Calculations on a recoiling Si atom in Si (Fd-3m) (bonded to 4 Si, 144-atom cell at 0 K, kicked along [-1 -0.52 -0.09], 43° from pointing at a bonded neighbour, on a line that passes 1.2 Å from the Si atom 3.7 Å ahead) with r2SCAN molecular dynamics yield a farthest excursion of the struck atom (after a recoil of 6.91 eV) of 1.79 Å, a farthest excursion of the struck atom (after a recoil of 8.29 eV) of 2.16 Å, a farthest excursion of the struck atom (after a recoil of 9.95 eV) of 2.50 Å, a farthest excursion of the struck atom (after a recoil of 11.9 eV) of 2.72 Å, a farthest excursion of the struck atom (after a recoil of 14.3 eV) of 2.88 Å and a farthest excursion of the struck atom (after a recoil of 17.2 eV) of 3.18 Å.

Calculations on RuCp2 adsorbed on fluorinated monoclinic HfO2(001), with 7.6 bridging F per nm² (molecular adsorption, coverage 0.95 nm⁻²) with HSE06-D3//r2SCAN+rVV10 (remark: not checked against measurements; one of several forms of this termination; the surface is metastable, as it has a lower form) yield an adsorption energy (negative if bound) of -0.84 eV.